Computed values

formula	case	theory	remark	result
gaseous Mg(SH)	name: (sulfanyl)magnesium	binary-encounter-Bethe (BEB) theory on Hartree-Fock orbitals with an ωB97M-V threshold	not checked against measurements	total electron-impact ionization cross section at 8 eV 0.242 Å²; total electron-impact ionization cross section at 10 eV 0.944 Å²; total electron-impact ionization cross section at 12 eV 2.04 Å²; total electron-impact ionization cross section at 15 eV 3.62 Å²; total electron-impact ionization cross section at 20 eV 5.59 Å²; total electron-impact ionization cross section at 30 eV 7.44 Å²
hydrolytic cleavage of the silicon–oxygen bond of the SiO₂ model compound Si(OSiH₃)(OH)F-OSiH₃ by H2O in an aqueous medium	3 additional explicit water molecules, pure water, associative mechanism	PBE0-D3(BJ)/SMD//B3LYP-D4	this method missed its lab check	Gibbs free energy of the product complex relative to the separated reactants at 25 °C 15.0 kJ mol⁻¹
breaking of the Si-O bond in a cluster model of SiO₂, Si(OH)₃-OSiH₃, on reaction with HF₂⁻ in the aqueous phase	4 additional explicit water molecules, 1 M etchant, associative mechanism	PBE0-D3(BJ)/SMD//B3LYP-D4	this method missed its lab check	ΔG‡ at 25 °C (maximum rise in G from the reactants or any prior minimum) 52.3 kJ mol⁻¹; decadic logarithm of the Eyring–Polanyi rate per bond in s⁻¹ at 25 °C with etchant at 1 mol dm⁻³ 3.6
amorphous In-Ga-Zn oxide (In:Ga:Zn = 5:1:6)	O atom (neighbours Zn at 1.94 Å (which has 3 O), In at 2.09 Å (6 O), In at 2.16 Å (6 O); 3.1 Å from the defect) at an O vacancy (charge 0; the missing O was bonded to 1 In, 1 Ga and 1 Zn; nearest metals Zn at 1.5 Å, Ga at 1.7 Å, In at 2.7 Å, Zn at 3.2 Å and Zn at 3.4 Å), 1 eV broadening, energy scale calibrated to ZnO's measured peak	r2SCAN with half a core hole	such values missed their lab check; a learned potential made the glass; it may ionize in a larger cell	X-ray absorption onset E_onset at the O K edge (0.25 Mb criterion) 531.15 eV; normalized first moment of the O K-edge XAS spectrum over 528–548 eV 538.34 eV; photon energy of the 1st of 4 absorption maxima at the oxygen K edge 532.8 eV; absorption peak position E_peak at the O K edge (peak 2 of 4) 534.3 eV; position of the 3rd of 4 oxygen K-edge X-ray absorption peaks 538.1 eV; oxygen K-edge absorption peak energy (4th of 4 peaks) 544.0 eV
a-In–Ga–Zn–O with cation ratio In:Ga:Zn = 3:1:1	O atom (bonded to 2 In, 1 Ga and 1 Zn; 3.06 Å from the defect) at an O vacancy (charge +2; the missing O was bonded to 1 In and 2 Ga; nearest metals Ga at 2.0 Å, In at 2.1 Å, Ga at 2.3 Å, Zn at 2.7 Å and In at 3.4 Å)	r2SCAN	such values missed their lab check; a learned potential made the glass	NQCC C_Q for ¹⁷O -3.90 MHz; asymmetry η_Q of the quadrupole coupling tensor 0.82
the gas-phase ion-pair formation e⁻ + SiCl2(C2H4) → SiCl2⁻ + C2H4⁺ + e⁻	-	ωB97M-V//ωB97X-D3(BJ)	not checked against measurements	thermodynamic threshold (T = 0 K) 10.05 eV
substitutional F on the O site in amorphous In-Zn-O (In:Zn = 1:2)	O site originally coordinated by three Zn at 1.92, 1.99 and 2.08 Å and one In at 2.10 Å	DD-PBE0	a learned potential made the glass; not checked against measurements; one site in one model; a lower form of another sort isn't counted	E_CBM - E(+1/-1) -0.65 eV
h-BN monolayer, free-standing, with a 21.8° tilt grain boundary of 5- and 7-membered rings with like-atom N-N bonds, and one Mg atom	-	HSE06+rVV10 on r2SCAN+rVV10 geometries	the same calculation in r2SCAN+rVV10 missed its lab check	E_ads at the most favorable site, referenced to the isolated atom, positive for binding 0.04 eV; energy at the most stable site relative to an adatom on the pristine sheet 0.12 eV